Crystal & System & Functional & Remark & Result \\
\hline
polar orthorhombic (Pca21) HfO$_{2}$ with Gd on 6.25% of the cation sites and compensating vacancies on 1.56% of the O sites & (111) film at -2% biaxial strain, one quasi-random Hf30Gd2O63 cell, uniform polarization reversal with the polar and spacer layers swapping roles & HSE06 on r²SCAN+rVV10 geometries & 4f levels left out & theoretical band-gap energy (at the transition state) 5.2 eV \\
bilayer of H-WSTe (S-W-Te from the bottom) on H-WSTe (Te-W-S from the bottom) in AbA BaB stacking & sites lettered from the bottom, anions in capitals & HSE06 on r²SCAN+rVV10 geometries & not checked against measurements & theoretical band-gap energy 1.0 eV \\
polar orthorhombic (Pca21) Hf$_{0.5}$Zr$_{0.5}$O$_{2}$ with Pr on 6.25% of the cation sites and compensating vacancies on 1.56% of the O sites & stress-free, one quasi-random Hf15Zr15Pr2O63 cell, uniform polarization reversal with oxygen crossing the cation planes, through Pbcm & HSE06 on r²SCAN+rVV10 geometries & 4f levels left out & theoretical band-gap energy (at the transition state) 5.0 eV \\
TiO$_{2}$:B (anatase, 3 B_Ti and 1 B_int in 12 formula units) & lowest arrangement found, stress-free, space group P1 & DD-PBE0 on r²SCAN+rVV10 geometries & not checked against measurements & theoretical band-gap energy 4.4 eV \\
Ce-alloyed polar Pca2₁ ZrO$_{2}$ with Ce on 12.5% of cation sites & (001) film at 0% biaxial strain, one quasi-random Zr28Ce4O64 cell, uniform polarization reversal through the tetragonal structure & HSE06 on r²SCAN+rVV10 geometries & - & theoretical band-gap energy (at the transition state) 4.0 eV \\
antipolar orthorhombic (Pbca) HfO2 with N on 3.12% of the anion sites and compensating vacancies on 1.56% of the O sites & clamped to the polar phase's (111) plane at -2% biaxial strain, in its own lowest orientation, Hf32O61N2 cell & r2SCAN & not checked against measurements & theoretical band-gap energy (counting any defect levels) 3.7 eV \\
polar orthorhombic (Pca21) ZrO2 with Ca on 6.25% of the cation sites and compensating vacancies on 3.12% of the O sites & clamped to the polar phase's (001) plane at +2% biaxial strain, in its own lowest orientation, one quasi-random Zr30Ca2O62 cell & HSE06 on r²SCAN+rVV10 geometries & not checked against measurements & theoretical band-gap energy (counting any defect levels) 5.2 eV \\
polar orthorhombic (Pca21) HfO2 with Sn on 6.25% of the cation sites & (111) film at 0% biaxial strain, one quasi-random Hf30Sn2O64 cell, lowest unconstrained path found for polarization reversal in 32 formula units & HSE06 on r²SCAN+rVV10 geometries & - & theoretical band-gap energy (at the transition state) 5.5 eV \\
(Ca, Ti)-codoped w-AlN with Ca on 8.33% and Ti on 8.33% of cation sites & (0001) film at -3% biaxial strain, one quasi-random Al40Ca4Ti4N48 cell, lowest unconstrained path found for polarization reversal in 48 formula units & HSE06 on r²SCAN+rVV10 geometries & - & theoretical band-gap energy (at the transition state) 3.1 eV \\
P21/c ZrO$_{2}$ with 3.12% of the cations replaced by Zn and 3.12% by W & stress-free, one quasi-random Zr30ZnWO64 cell & HSE06 on r²SCAN+rVV10 geometries & not checked against measurements & theoretical band-gap energy (counting any defect levels) 3.8 eV \\
an α-In2Se3-type monolayer of In2Se2Te (Se-In-Se-In-Te from the bottom) & relaxed from a polar start, fourfold metal below and sixfold above & HSE06 on r²SCAN+rVV10 geometries & not checked against measurements; another form is lower than the polar one & theoretical band-gap energy 0.4 eV \\
Ba/W co-substituted Pca2₁ HfO$_{2}$ (Ba on 3.12% of cation sites, W on 3.12% of cation sites) & stress-free, one quasi-random Hf30BaWO64 cell, uniform polarization reversal with the polar and spacer layers swapping roles & HSE06 on r²SCAN+rVV10 geometries & - & theoretical band-gap energy (at the transition state) 4.3 eV \\